Computed values

Task: estimate the r²SCAN + Kubo-Greenwood on PBEsol geometries result for randomly placed Zn atoms on Al sites in Al3Sc (space group Pm-3m, no. 221) (mean over directions with stationary atoms, defect-to-lattice-site ratio 12.0:100, or 16% of the aluminum positions).
Answer: residual (zero-temperature) resistivity 12.4 μΩ cm and ρ_res/c (c = defect concentration) 1.0 μΩ cm per % of sites

Task: estimate the r2SCAN meta-GGA result for O on S's site at the Zn core of the 30° Shockley partial in ZnS (space group F-43m) (Burgers vector 1/6⟨112⟩, line along ⟨110⟩, glide plane (111), core structure: glide set, unreconstructed, one defect per 15.2 Å of line).
Answer: shortest interatomic distance from O in the bulk crystal (charge state 0) 2.05 angstrom, net charge on the oxygen atom from Löwdin population analysis, for the bulk defect with total charge 0 -1.24 e and V_rel in bulk (charge state 0) -19.0 Å^3

Task: estimate the rev-vdW-DF2 result for an adlayer of atomic O on Rh(100) (1.16 nm² cell).
Answer: work function at a coverage of 0.9 per nm² 5.44 eV, layer-averaged Bader charge of the adsorbates at a surface density of 0.9 nm⁻² -0.81 e, work function at a coverage of 2.6 per nm² 5.58 eV and layer-averaged Bader charge of the adsorbates at a surface density of 2.6 nm⁻² -0.81 e

Q: What does r2SCAN meta-GGA give for an O atom (bonded to 1 In and 2 Zn; 2.84 Å from the defect) at interstitial H (charge +1; as a hydroxyl; nearest metals Ga at 2.4 Å, Zn at 2.6 Å, In at 2.7 Å, Ga at 3.2 Å and Zn at 3.3 Å) in InGaZnO4 in a low-density amorphous state at 4.75 g/cm³ (remark: not checked against measurements; a learned potential made the glass; includes a lasting rearrangement of the glass; without the cell's charged background, about 0.2 eV higher per unit of positive charge; with the core hole its sign may differ)?
A: The ΔE_B(O 1s, initial state) with respect to the pristine-film O average is -0.30 eV and the initial-state O 1s core-level shift (CLS) from the same atom's binding energy in the pristine structure is 0.01 eV.

Task: estimate the RPBE//r²SCAN+rVV10 result for the reaction O-H* + SiH4 → O-SiH3* + H2 (first ligand exchange) on hydroxylated m-HfO2(-111) with 2.3 terminal and 2.3 bridging OH per nm² (lateral cell size 1.31 nm²) (remark: r2SCAN+rVV10 missed its lab check on barriers; the saddle may be that of another motion).
Answer: activation barrier, largest rise from a minimum to a saddle 0.50 eV, ΔE_TS (vs. separated reactants) 1.16 eV, barrier of the reverse reaction (largest minimum-to-saddle energy rise) 1.48 eV and overall barrier height including desorption, max(E_j − E_i) over all states i and later states j 1.16 eV

Q: What does HSE06 hybrid DFT give for an Al(La)-Hf(La) pair in hexagonal La2O3 (space group P-3m1, no. 164) (ground-state structure at each charge state q) (remark: not checked against measurements)?
A: The change in charged-state formation energy at E_F = VBM, q = -1, hydrostatic ΔV/V = -1.5% is -75 meV, the change in charged-state formation energy at E_F = VBM, q = -1, hydrostatic ΔV/V = +1.5% is 37 meV, the formation enthalpy change of the defect in charge state -1 with -2% equibiaxial strain in the (001) plane, Fermi energy at the valence-band edge is -534 meV, the formation enthalpy change of the defect in charge state -1 with +2% equibiaxial strain in the (001) plane, Fermi energy at the valence-band edge is 233 meV, the strain-induced shift in formation energy for the lowest-energy defect orientation, uniaxial stress along [100], -1% strain, q = -1, E_F = E_VBM is -108 meV and the strain-induced shift in formation energy for the lowest-energy defect orientation, uniaxial stress along [100], +1% strain, q = -1, E_F = E_VBM is -57 meV.

Q: What does HSE06 on r²SCAN geometries give for an O atom (bonded to 3 Ga; 1.94 Å from the defect) at an O vacancy (charge +2; the missing O was bonded to 3 Ga; nearest metals Ga at 1.9 Å, Ga at 2.1 Å, Ga at 2.4 Å, Ga at 3.5 Å and Ga at 3.5 Å) in amorphous Ga2O3 (remark: such values missed their lab check; a learned potential made the glass)?
A: The ¹⁷O quadrupole coupling constant (C_Q) is 5.93 MHz.

Q: What does LAK on r²SCAN geometries give for a Ga atom (bonded to 6 O; 3.08 Å from the defect) at interstitial H (charge -1; as a hydroxyl; nearest metals Ga at 2.5 Å, In at 2.7 Å, Ga at 2.7 Å, In at 2.9 Å and Ga at 3.1 Å) in amorphous In-Ga-Zn oxide (In:Ga:Zn = 3:1:1) (remark: such values missed their lab check; a learned potential made the glass; it may ionize in a larger cell; metals trap two of the electrons, and in HSE06 such forms are almost never as stable as charge +1; includes a lasting rearrangement of the glass)?
A: The ⁷¹Ga QCC (C_Q) is 10.3 MHz.

Task: estimate the r²SCAN+rVV10 result for Mn_6 cluster on bare TiSi2(001) with the C54 (Strukturbericht) structure (most stable isomer not lying flat on the surface) (remark: the program warned about an electronic state; the thin slab distorts; the surface is metastable, as it has a lower form).
Answer: closest Mn···Mn contact within the cluster 2.58 angstrom, min. distance to a surface silicon atom 2.42 angstrom, sum of the Bader charges of the cluster atoms 0.63 e, cluster-projected net spin moment, Hirshfeld scheme 7.1 Bohr magnetons and E_adh (vs. isolated cluster at its as-adsorbed geometry, positive if bound) 11.26 eV

Task: estimate the r2SCAN meta-GGA result for a Zn atom (bonded to 4 O; 3.61 Å from the defect) at an O vacancy holding two H (charge +2; as one H on metal and a hydroxyl; the missing O was bonded to 2 Ga and 1 Zn; nearest metals Ga at 1.9 Å, Ga at 1.9 Å, Ga at 2.9 Å, Zn at 3.0 Å and Zn at 3.3 Å) in amorphous Ga-Zn oxide (Ga:Zn = 1:2) (remark: not checked against measurements; a learned potential made the glass; without the cell's charged background, about 0.2 eV higher per unit of positive charge; with the core hole its sign may differ).
Answer: ΔE_B(Zn 1s, initial state) with respect to the pristine-film Zn average 0.17 eV and initial-state Zn 1s core-level shift (CLS) from the same atom's binding energy in the pristine structure 0.05 eV

Task: estimate the r2SCAN meta-GGA result for a Zn atom (bonded to 4 O; 2.92 Å from the defect) at interstitial H (charge -1; as H on metal; nearest metals Ga at 1.5 Å, Zn at 2.1 Å, Ga at 2.7 Å, Zn at 2.9 Å and Ga at 3.1 Å) in amorphous Ga-Zn mixed oxide with a molar Ga-to-Zn ratio of 1:1 (remark: such values missed their lab check; a learned potential made the glass; usually not the lowest form at this charge).
Answer: nuclear quadrupole coupling constant C_Q of ⁶⁷Zn 20.5 MHz and electric-field-gradient (EFG) asymmetry η 0.20

Q: What does r²SCAN on r²SCAN+rVV10 geometries give for the 4-cation-layer free-standing (110) slab of α-PbO2-structured GeO2 (Pbcn) (hkl in the 4.3 × 5.3 × 4.8 Å cell setting, 3 H2O/33 Å² adsorbed on each face) (remark: not checked against measurements)?
A: The total energy referenced to the bulk P42/mnm rutile phase and isolated H2O molecules (T = 0 K) is -60.7 meV per cation and the energy of the parent bulk crystal relative to bulk rutile (P42/mnm) is 108.8 meV per cation.

Q: What does LAK on r²SCAN geometries give for an O atom (bonded to 1 Ga and 3 Zn; 3.61 Å from the defect) at an O vacancy holding two H (charge +2; as one H on metal and a hydroxyl; the missing O was bonded to 1 Ga and 3 Zn; nearest metals Ga at 1.7 Å, Zn at 2.1 Å, Zn at 2.1 Å, Zn at 2.3 Å and Zn at 3.4 Å) in amorphous Ga-Zn mixed oxide with a molar Ga-to-Zn ratio of 1:5 (remark: such values missed their lab check; a learned potential made the glass)?
A: The ¹⁷O quadrupole coupling constant (C_Q) is 1.52 MHz.

Q: What does binary-encounter-Bethe (BEB) theory on Hartree-Fock orbitals with an ωB97M-V threshold give for gaseous SbMe2(NiPr2) (name: (diisopropylamido)dimethylantimony) (remark: not checked against measurements)?
A: The rate coefficient for ionization by electron impact (Maxwell–Boltzmann distribution, k_BT_e = 2 eV) is 1.1e-15 m³/s, the rate coefficient for ionization by electron impact (Maxwell–Boltzmann distribution, k_BT_e = 3 eV) is 7.2e-15 m³/s, the rate coefficient for ionization by electron impact (Maxwell–Boltzmann distribution, k_BT_e = 5 eV) is 4.1e-14 m³/s and the rate coefficient for ionization by electron impact (Maxwell–Boltzmann distribution, k_BT_e = 10 eV) is 2e-13 m³/s.

Task: estimate the HSE06 hybrid DFT result for extra O atom at an interstitial site near the amorphous HfO2/amorphous In2O3 interface (in amorphous HfO2, 2.5 Å away from interface 1, relaxed coordination 2 × Hf + 1 × O in charge state +2 and 3 × Hf in charge state -2) (remark: one site in one model; the defect moves or rebonds away from this site; its depth differs with its charge).
Answer: total spin magnetisation in charge state -2 0.00 Bohr magnetons, shortest interatomic distance from the O atom to a bonded neighbour, Hf, charge state -2 2.068 angstrom and IAO charge of the O atom, charge state -2 -0.79 e

Task: estimate the ωB97M-V/SMD//B3LYP-D4 result for the aqueous oxidation of the Zn-S bond of Zn(OH)(H2O)2-SH (a cluster model of ZnS) by H2O2 (3 further explicit waters, etchant at 1 mol/L, multistep oxidation) (remark: this method missed its lab check; includes the metal's uptake of water; the metal may hold too few waters).
Answer: Gibbs free energy of association of the separated reactants into the reactant complex at 25 °C -3.8 kJ/mol, free energy of TS1 (Zn–O formation with H transfer) relative to the isolated reactants at 25 °C 26.9 kJ/mol, G(intermediate) − G(separated reactants) at 25 °C (bond intact, new non-aqua ligand on the metal) 0.3 kJ/mol and ΔG_PC relative to isolated reactants (T = 25 °C) -163.5 kJ/mol

Task: estimate the HSE06 hybrid DFT result for Y on Ca's site next to a vacancy of F in CaF2 (space group Fm-3m) (in its lowest form at each charge) (remark: not checked against measurements).
Answer: relaxation volume of the defect with charge 0 2.8 Å^3, slope of the defect formation energy versus biaxial strain in the (001) plane (tensile positive) for charge state 0 -22 meV/%, minimum ∂E_form/∂ε over orientations, uniaxial tension along [110] with lateral relaxation, charge state 0 -10 meV/% and maximum ∂E_form/∂ε over orientations, uniaxial tension along [110] with lateral relaxation, charge state 0 -2 meV/%

Task: estimate the transition-state theory on r²SCAN+rVV10 result for a single Ge adatom on clean GaN(10-10) (remark: this method missed its lab check on barriers; a lower site may have been missed; the adatom is metastable, as it's lower once it enters or rearranges the surface; relaxed in another spin state, of nearly the same energy; the program warned about an electronic state; assumes that the spin changes freely along the path; the prefactor is assumed, and may be tenfold off).
Answer: rate constant k_hop(25 °C) per path, second easiest direction 1.7e-15 s⁻¹, rate constant k_hop(100 °C) per path, second easiest direction 5.3e-10 s⁻¹, rate constant k_hop(250 °C) per path, second easiest direction 0.0010 s⁻¹ and rate constant k_hop(400 °C) per path, second easiest direction 3.1 s⁻¹

Task: estimate the r²SCAN+rVV10 result for wz-GaN:Zn,Hf with 8.33% Zn and 8.33% Hf as percentages of all cation sites ((0001) film, 0% biaxial strain, one Ga40Zn4Hf4N48 SQS, lowest-barrier unconstrained switching path found, 48 f.u.).
Answer: volume per cation site (TS) 23.69 Å^3, (c/a)_TS 1.639 and calculated band-gap energy (at the transition state) 1.91 eV

Q: What does HSE06 on r²SCAN geometries give for an O atom (bonded to 3 Ga; 2.48 Å from the defect) at an O vacancy holding two H (charge 0; as two H on metals; the missing O was bonded to 1 In and 2 Ga; nearest metals Ga at 1.6 Å, Ga at 2.1 Å, In at 2.4 Å, Ga at 3.2 Å and Ga at 3.6 Å) in amorphous In-Ga mixed oxide with a molar In-to-Ga ratio of 1:5 (remark: such values missed their lab check; a learned potential made the glass)?
A: The ¹⁷O quadrupole coupling constant (C_Q) is 5.63 MHz.

Q: What does r²SCAN with a full core hole give for an O atom (neighbours Zn at 1.81 Å (which has 4 O), Zn at 1.84 Å (4 O), Zn at 1.91 Å (5 O)) in amorphous Ga-Zn mixed oxide with a molar Ga-to-Zn ratio of 2:1 (quenched sample no. 2, free of defects, convolved with a 1 eV broadening function, energies calibrated on the observed peak of ZnO) (remark: not checked against measurements; a learned potential made the glass)?
A: The cross section at the 1st of 4 maxima in the O K-edge NEXAFS spectrum is 0.76 Mb, the X-ray absorption cross-section σ at the 2nd of 4 O K-edge peaks is 0.72 Mb, the O K-edge absorption cross section at the 3rd of 4 peaks is 0.67 Mb and the σ_abs at the 4th of 4 O K-edge maxima is 0.60 Mb.

Task: estimate the HSE06 ΔSCF on r²SCAN geometries result for an O atom (neighbours Ga at 1.81 Å (which has 4 O), Ga at 1.86 Å (4 O), In at 2.21 Å (4 O); 2.58 Å from the defect) at an O vacancy holding two H (charge 0; as two H on metals; the missing O was bonded to 1 In, 1 Ga and 1 Zn; nearest metals Zn at 1.8 Å, Ga at 2.1 Å, In at 2.6 Å, Ga at 3.1 Å and Ga at 3.2 Å) in amorphous In-Ga-Zn oxide (In:Ga:Zn = 1:2:1) (remark: not checked against measurements; a learned potential made the glass).
Answer: O 1s XPS binding energy shift vs. the mean over O atoms in the defect-free film 0.09 eV

Task: estimate the r2SCAN meta-GGA result for a Ga atom (bonded to 4 O; 3.34 Å from the defect) at an O vacancy holding one H (charge -1; as H on metal; the missing O was bonded to 1 In, 1 Ga and 1 Zn; nearest metals Zn at 1.7 Å, Ga at 1.7 Å, In at 2.3 Å, In at 2.8 Å and Zn at 3.2 Å) in amorphous In-Ga-Zn-O (In:Ga:Zn = 2:1:3) (remark: not checked against measurements; a learned potential made the glass; it may ionize in a larger cell; metals trap two of the electrons, and in HSE06 such forms are almost never as stable as charge +1; without the cell's charged background, about 0.2 eV higher per unit of positive charge; with the core hole its sign may differ).
Answer: ΔE_B(Ga 1s, initial state) with respect to the pristine-film Ga average -0.15 eV and initial-state Ga 1s core-level shift (CLS) from the same atom's binding energy in the pristine structure 0.05 eV

Q: What does HSE06 ΔSCF on r²SCAN geometries give for an O atom (of a hydroxyl; neighbours In at 2.15 Å (which has 5 O), In at 2.34 Å (6 O), In at 2.52 Å (5 O); H at 0.978 Å; 0.98 Å from the defect) at interstitial H (charge +1; as a hydroxyl; nearest metals In at 2.6 Å, In at 2.7 Å, In at 2.8 Å, In at 2.9 Å and Ga at 3.1 Å) in amorphous In-Ga-Zn-O (In:Ga:Zn = 4:2:3) (remark: a learned potential made the glass; without the cell's charged background, about 0.2 eV higher per unit of positive charge)?
A: The O 1s XPS binding energy shift vs. the mean over O atoms in the defect-free film is 1.84 eV.

Q: What does r²SCAN ΔSCF give for Be on B's site next to S on N's site in BN (space group F-43m) (charge 0, atom: Be with 3 N at 1.61 Å and 1 S at 1.85 Å, part of the defect) (remark: such values missed their lab check, which had only other elements)?
A: The Be 1s core-level shift with respect to Be_B in the -1 charge state is 0.81 eV.

Q: What does HSE06 on r²SCAN geometries give for an In atom (bonded to 4 O; to 5 O without the defect; 2.52 Å from the defect) at an O vacancy holding one H (charge +1; as H on metal; the missing O was bonded to 3 In and 1 Ga; nearest metals Ga at 1.9 Å, In at 2.3 Å, In at 2.5 Å, In at 2.8 Å and In at 3.5 Å) in amorphous In-Ga-Zn oxide (In:Ga:Zn = 10:1:1) (remark: such values missed their lab check, which had only other elements; a learned potential made the glass)?
A: The ¹¹⁵In NQCC (C_Q) is 260 MHz.

Task: estimate the r²SCAN molecular dynamics result for a recoiling Sb atom in AlSb (space group F-43m, no. 216) (PKA coordinated by 4 Al, 144-atom supercell, 0 K, recoil direction [1 0.08 0.09], 55° from the direction to a bonded neighbor, impact parameter 1.6 Å with the Al atom 4.9 Å ahead, single trajectory, PKA energy 14.3 eV).
Answer: kinetic energy of the primary knock-on atom at 79.24 fs 4.52 eV, kinetic energy of the primary knock-on atom at 116.91 fs 1.42 eV, kinetic energy of the primary knock-on atom at 170.47 fs 0.35 eV, kinetic energy of the primary knock-on atom at 258.13 fs 0.22 eV, kinetic energy of the primary knock-on atom at 384.74 fs 0.24 eV and kinetic energy of the primary knock-on atom at 574.66 fs 0.13 eV

Task: estimate the DFT-LDA result for perovskite-type BaTiO3 in which yttrium replaces 1 of the titanium atoms and fluorine replaces 1 of the oxygen atoms in 8 formula units (lowest-energy configuration found, zero stress, space group P1, pseudocubic axes with a ≤ b ≤ c) (remark: the same calculation in r2SCAN+rVV10 missed its lab check; the cell is polar, so this may be a frozen ferroelectric's response).
Answer: fractional soft-mode contribution to ε_ion along b 0.24 and soft-mode fraction of the ionic dielectric tensor component ε_ion,cc 0.16

Q: What does PBEsol on r²SCAN geometries give for an extra Rh atom in amorphous TiO2 (charge +1, mean over cells) (remark: not checked against measurements; a learned potential made the glass)?
A: The diffusion barrier for 10 Å of travel starting at the global-minimum site is 2.05 eV.

Task: estimate the optB86b-vdW on r²SCAN geometries result for Na on Al's site in Ni2Al3 (space group P-3m1) (the lowest of the inequivalent sites) (remark: not checked against measurements).
Answer: dissolution energy of Na with elemental bulk Na and Al as reference states 2.89 eV

Q: What does r²SCAN on HSE06 geometries give for a Tc(Sn) center in rutile SnO2 (space group P4_2/mnm, no. 136) (charge 0, spin 3/2, about D2h symmetry, nucleus: O with 1 Tc at 2.03 Å and 2 Sn at 2.07 Å, 2.03 Å from the atom with the most spin, mean of 2 alike)?
A: The quadrupolar coupling constant χ of oxygen-17 is 6.14 MHz and the ∫(ρ↑ − ρ↓) dV over the atom's Voronoi cell is 0.076 electrons.

Q: What does (RPA+rSE)@PBEsol//r²SCAN+rVV10 give for the reaction H2S(g) → S(surface) + H2(g) on initially bare Ge(100), with buckled dimers (p(2×2)), after adsorbing 6.3 S per nm² (1.28 nm² cell) (remark: r2SCAN+rVV10 missed its lab check on metals; a rebuilt layer, which a real surface needn't reach)?
A: The mean energy change of the reaction on going from zero to this coverage is -1.14 eV.